BaRh in Cmcm
functional: GGA-PBE
net magnetization: 0.00 μ_B/atom

HfMoRu2P2 in No. 11
functional: GGA-PBEsol
net magnetization: 0.00 μ_B/atom

ThCr2Si2-type BaPd2As2
functional: r2SCAN meta-GGA
net magnetization: 0.00 μ_B/atom

La2Ru2Al in P21/c
functional: r2SCAN meta-GGA
net magnetization: 0.00 μ_B/atom

ordered GeTe0.5Se0.5S in No. 1
functional: r²SCAN+rVV10
net magnetization: 0.00 μ_B/atom

Hf2Cd in No. 139
functional: r²SCAN+rVV10
net magnetization: 0.00 μ_B/atom

Ba2Pd2In in No. 15
functional: r2SCAN meta-GGA
net magnetization: 0.00 μ_B/atom

gallium antimonate in No. 109
functional: r2SCAN meta-GGA
net magnetization: 0.00 μ_B/atom

indium orthovanadate in No. 63
functional: r2SCAN meta-GGA
net magnetization: 0.00 μ_B/atom

Sc2RePt in No. 225
functional: r²SCAN+rVV10
net magnetization: 0.00 μ_B/atom

Ca5Pd2Si in No. 140
functional: r2SCAN meta-GGA
net magnetization: 0.07 μ_B/atom

NaLa2H2S2 in No. 166
functional: r2SCAN meta-GGA
net magnetization: 0.11 μ_B/atom

BaNb2O3N in No. 25
functional: r2SCAN meta-GGA
net magnetization: 0.00 μ_B/atom

Zr5Ge3 in No. 193
functional: r2SCAN meta-GGA
net magnetization: 0.00 μ_B/atom

ZrGaSi2 in No. 63
functional: r2SCAN meta-GGA
net magnetization: 0.00 μ_B/atom

MoCoP in No. 62
functional: r2SCAN meta-GGA
remark: the magnetic order is undecided
net magnetization: 0.05 μ_B/atom

Ba3TiO5 in No. 186
functional: r2SCAN meta-GGA
net magnetization: 0.00 μ_B/atom

Sr2MnSbO6 in I4/m
functional: r²SCAN+U
net magnetization: 0.40 μ_B/atom

Ca5Sb3F in No. 193
functional: r2SCAN meta-GGA
net magnetization: 0.00 μ_B/atom

Ca3Y2Pd5 in No. 123
functional: r2SCAN meta-GGA
net magnetization: 0.00 μ_B/atom

Mg3BN3 in P63/m
functional: r²SCAN+rVV10
net magnetization: 0.00 μ_B/atom

CeFe2Ge2 in I4/mmm
functional: r2SCAN meta-GGA
net magnetization: 1.24 μ_B/atom

Ir3GaB2 in No. 119
functional: r2SCAN meta-GGA
net magnetization: 0.00 μ_B/atom

CaLu2O4 in Pnma
functional: r2SCAN meta-GGA
net magnetization: 0.00 μ_B/atom

PbMgI4 in No. 12
functional: HSE06+D3
net magnetization: 0.00 μ_B/atom

Sc5Sn4O8F7 in No. 1
functional: r²SCAN+rVV10
net magnetization: 0.00 μ_B/atom

Dy5Pd2Pb in No. 140
functional: r2SCAN meta-GGA
remark: 4f moments left out
net magnetization: 0.00 μ_B/atom

PaIr in No. 63
functional: r2SCAN meta-GGA
net magnetization: 0.00 μ_B/atom

CsInF4 in No. 63
functional: r2SCAN meta-GGA
net magnetization: 0.00 μ_B/atom

InAlS3 in No. 12
functional: r2SCAN meta-GGA
net magnetization: 0.00 μ_B/atom

K2Ac2Bi2O in I4/mmm
functional: r²SCAN+rVV10
net magnetization: 0.00 μ_B/atom

La3Au4Ge4 in No. 59
functional: GGA-PBEsol
net magnetization: 0.00 μ_B/atom